Simulation summary

Calculations on Sn_Ga+F near the a-SiO2/a-InGaZnO4 interface (model 2) (within non-crystalline InGaZnO4, 3.9 Å from interface no. 1) with DFT (r2SCAN) (remark: one site in one model; not checked against measurements) yield a binding energy (positive if bound) relative to interstitial F 7.0 Å into the amorphous InGaZnO4, Fermi level at the VBM of amorphous InGaZnO4 of -0.59 eV, a binding energy (positive if bound) relative to interstitial F 7.0 Å into the amorphous InGaZnO4, Fermi level at mid-gap of amorphous InGaZnO4 of -0.04 eV and a binding energy versus interstitial F 7.0 Å into amorphous InGaZnO4, positive if bound, n-type limit with E_F at the a-InGaZnO4 CBM of -0.04 eV.